{"formula": "OH-terminated amorphous SiO2 (4.1 OH nm⁻²)", "case": "reaction O-[C5H13O2Si]* + HfCp(NMe2)3 → O-Hf(C5H5)(NMe2)2* + [C5H13O2Si]NMe2 (HfCp(NMe2)3 = (cyclopentadienyl)tris(dimethylamido)hafnium) at a full inhibitor layer of trimethoxy(propyl)silane (bound by Si(nPr)(OMe)3 + H* → SiC5H13O2* + CH4O; 2.8 per nm²), less one molecule per cell,, 1.45 nm² periodic slab, gas held at 10 Pa", "xc": "transition-state theory on ωB97M-V//r²SCAN+rVV10", "remark": "not checked against measurements; an unconfirmed saddle; one patch of a glass that a learned potential made; the separated products may be too high; the slab has a lower form; with estimated vibrations", "log10 of the net turnover frequency in s⁻¹ at 150 °C, neglecting competing reactions": -22.0, "log10 of the net turnover frequency in s⁻¹ at 250 °C, neglecting competing reactions": -18.8, "log10 of the net turnover frequency in s⁻¹ at 350 °C, neglecting competing reactions": -16.5}
{"formula": "amorphous Si3N4 with 4.3 NH2 and 4.3 NH per nm²", "case": "reaction [C2H3O2]* + Ru(dmpd)2 → dmpd* + [C2H3O2]Ru(dmpd) (Ru(dmpd)2 = bis(2,4-dimethylpentadienyl)ruthenium) at a full inhibitor layer of acetic acid (bound by AcOH + NH2* → C2H3O2* + NH3; 4.3 per nm²), less one molecule per cell,, 1.16 nm² cell, gas at 10 Pa", "xc": "transition-state theory on HSE06-D3(BJ)//r²SCAN+rVV10", "remark": "not checked against measurements; from a constrained structure, not a true saddle; its edge-sharing tetrahedra may be unusually reactive; one patch of a glass that a learned potential made; the final products' energy is unknown; the slab has a lower form; with estimated vibrations", "log10 of the net turnover frequency in s⁻¹ at 150 °C, neglecting competing reactions": -48.5, "log10 of the net turnover frequency in s⁻¹ at 250 °C, neglecting competing reactions": -39.7, "log10 of the net turnover frequency in s⁻¹ at 350 °C, neglecting competing reactions": -33.6}